With r2SCAN, we obtain for MgCdSnPbS₄ (#82) a mean electron mass of 0.52 m_e.
Calculations on Sb2Ga3As5 (Imm2) with PBEsol yield a mean electron mass of 0.16 m_e.
Calculations on C₂H₇N₃S₂ (#2) (pressurized to 2 GPa) with r²SCAN+D3(BJ) yield a mean electron mass of 1.48 m_e.
With r2SCAN, we obtain for AgBC₄N₄ (#215) a mean electron mass of 2.56 m_e.
Calculations on AsCl₅ (#194) with rev-vdW-DF2 yield a mean electron mass of 0.42 m_e.
Calculations on parawollastonite-type CdSiO₃ (uniaxial strain ∥ [010]: +2%) with HSEsol yield a mean electron mass of 0.38 m_e.
With r2SCAN, we obtain for Li₂MgSnS₄ (#82) a mean electron mass of 0.46 m_e.
With PBEsol, we obtain for Ba₃GaO₄F (#140) a mean electron mass of 0.39 m_e.